First-principles data

[HSE06] Ru3TiAl2 (P-3m1) (remark: doubtful: it includes the strain energy of another functional's geometry): mixing energy relative to RuAl and RuTi in the Pm-3m structure = -58.53 meV per atom